crystal  symmetry  case  theory  remark  result
Nb10C7  C2/m, monoclinic  point defect V_C^{0}, Wyckoff position 4g (0, 0.4, 0), C-rich limit  r2SCAN  -  formation energy before geometry optimization 1.82 eV; Δμ_tot 0.0 μB
CaZrO3  R3c, rhombohedral  point defect V_O^{0}, μ_O at the O-rich limit  r2SCAN  -  formation energy before geometry optimization 7.14 eV; Δμ_tot 0.0 μB
ordered GaSb0.5As0.5  I-42d, tetragonal  point defect V_As^{0}, μ_As at the As-rich limit  r²SCAN+rVV10  -  formation energy before geometry optimization 3.96 eV
YRu4Sn6  I-42m, tetragonal  point defect V_Ru^{0}, μ_Ru at the Ru-rich limit  r2SCAN  -  formation energy before geometry optimization 0.97 eV; Δμ_tot 0.0 μB
CaPdF4  I4/mcm  neutral Ca vacancy, Ca-rich  r2SCAN  -  formation energy before geometry optimization 11.18 eV; Δμ_tot 2 μB
Y2RuAu  P4/mmm, tetragonal  point defect V_Au^{0}, μ_Au at the Au-rich limit  r2SCAN  -  formation energy before geometry optimization 1.71 eV; Δμ_tot 0.0 μB
cubic HfO2  Fm-3m  neutral O vacancy, O-rich  r2SCAN  Another defect let the crystal relax to a form that is 6 meV per atom lower, so the crystal is unstable at 0 K, and these numbers are for the undistorted form  formation energy before geometry optimization 6.61 eV; Δμ_tot 0.0 μB
GaAlP2  R3m  neutral Ga vacancy, Ga-rich  r2SCAN  -  formation energy before geometry optimization 4.97 eV; Δμ_tot 3 μB
ZnSc4N2S  P-6m2, hexagonal  point defect V_S^{0}, μ_S at the S-rich limit  r2SCAN  -  formation energy before geometry optimization 4.36 eV; Δμ_tot 0.0 μB
La2N2Te  C2/c  neutral N vacancy, N-rich  r2SCAN  -  formation energy before geometry optimization 2.04 eV; Δμ_tot 1 μB
Y3Ag3Ga8  Immm, orthorhombic  point defect V_Ga^{0}, 8l Wyckoff site, x = 0, y = 0.28, z = 0.14, gallium-rich  r2SCAN  -  formation energy before geometry optimization 1.13 eV; Δμ_tot 0.0 μB
monoclinic Y2O3  C2/m, monoclinic  point defect V_Y^{0}, 4i, frac. coords. 0.14 0 0.49, μ_Y at the Y-rich limit  r2SCAN  -  formation energy before geometry optimization 15.33 eV; Δμ_tot 1 μB
Y6MoO12  R-3, rhombohedral  point defect V_Y^{0}, μ_Y at the Y-rich limit  r2SCAN  -  formation energy before geometry optimization 15.48 eV; Δμ_tot 1 μB
Hf4CuP  P4/mcc, tetragonal  point defect V_Cu^{0}, μ_Cu at the Cu-rich limit  r2SCAN  -  formation energy before geometry optimization 1.48 eV; Δμ_tot 0.0 μB
Li2RhGa  F-43m  neutral Ga vacancy, Ga-rich  r2SCAN  -  formation energy before geometry optimization 3.19 eV; Δμ_tot 0.0 μB
Hf6Rh7Al16  Fm-3m, cubic  point defect V_Rh^{0}, Wyckoff position 4a at (0, 0, 0), Rh-rich limit  r2SCAN  -  formation energy before geometry optimization 3.02 eV; Δμ_tot 0.0 μB
Bi2O2(SO4)  C2/c, monoclinic  point defect V_O^{0}, 8f site at (0.01, 0.25, 0.4), O-rich conditions  r2SCAN  -  formation energy before geometry optimization 3.15 eV; Δμ_tot 0.0 μB
CaLa2Cu2O6  I4/mmm, tetragonal  point defect V_Ca^{0}, μ_Ca at the Ca-rich limit  r2SCAN  -  formation energy before geometry optimization 8.08 eV; Δμ_tot 0.1 μB
ordered TiGe1.5Si0.5  C2221, orthorhombic  point defect V_Ti^{0}, 4b lattice site, (x, y, z) = (0, 0.25, 0.25), Ti-rich chemical potential limit  r2SCAN  -  formation energy before geometry optimization 3.66 eV; Δμ_tot 0.0 μB
Ag2AlBS4  I-4, tetragonal  point defect V_S^{0}, μ_S at the S-rich limit  r2SCAN  -  formation energy before geometry optimization 4.40 eV; Δμ_tot 0.0 μB
NbPt3  Pmmn  neutral Pt vacancy, site 2b at 0.25 0.75 0.16, Pt-rich  r2SCAN  -  formation energy before geometry optimization 1.63 eV; Δμ_tot 0.0 μB
spinel MnCr2S4  -  point defect V_Mn^{0}, μ_Mn at the Mn-rich limit  r2SCAN  -  formation energy before geometry optimization 3.81 eV; Δμ_tot 3 μB
Y2Pt  Pnma  neutral Pt vacancy, Pt-rich  r2SCAN  -  formation energy before geometry optimization 4.09 eV
SrGa2O4  P21/c  neutral Sr vacancy, site 4e at 0.46 0.74 0.15, Sr-rich  r2SCAN  -  formation energy before geometry optimization 11.70 eV; Δμ_tot 2 μB
Ca2Hf7O16  R-3, rhombohedral  point defect V_O^{0}, 6c site (0, 0, 0.43), under O-rich conditions  r2SCAN  -  formation energy before geometry optimization 6.51 eV; Δμ_tot 0.0 μB
RuPS  P21/c  neutral P vacancy, P-rich  r2SCAN  -  formation energy before geometry optimization 3.64 eV
GeAs4Se8  F-43m  neutral Se vacancy, site 16e at 0.12 0.12 0.12, Se-rich  r²SCAN+rVV10  -  formation energy before geometry optimization 1.72 eV; Δμ_tot 0.0 μB
LaZn13  Fm-3c, cubic  point defect V_Zn^{0}, 8b lattice site, (x, y, z) = (0, 0, 0), Zn-rich chemical potential limit  r2SCAN  -  formation energy before geometry optimization -0.02 eV
Ba2MnTe3  Pnma, orthorhombic  point defect V_Mn^{0}, μ_Mn at the Mn-rich limit  r²SCAN+rVV10  -  formation energy before geometry optimization 2.90 eV; Δμ_tot 5 μB
TaPNCl7  P21/c, monoclinic  point defect V_Cl^{0}, lattice site 4e, (x, y, z) = (0.21, 0.0, 0.41), at the Cl-rich chemical potential  r²SCAN+rVV10  -  formation energy before geometry optimization 2.57 eV; Δμ_tot 1 μB
Pd5SnP  P4/mmm  neutral Pd vacancy, site 1a at 0 0 0, Pd-rich  r2SCAN  -  formation energy before geometry optimization 1.15 eV; Δμ_tot 0.0 μB
behierite (TaBO4)  -  point defect V_B^{0}, μ_B at the B-rich limit  r2SCAN  -  formation energy before geometry optimization 12.29 eV; Δμ_tot 1 μB